crystal & space group & system & theory & remark & cell volume per atom [A^3/atom] \\
\hline
CoPtSi$_4$ & P4/mmm & external pressure of 9 GPa & SevenNet-0 (machine-learned potential) & doubtful: it relaxed to a cell whose proportions differ from the given one's by over 8% & 14 \\
AuCuSn$_8$ & C222 & - & r²SCAN & - & 25 \\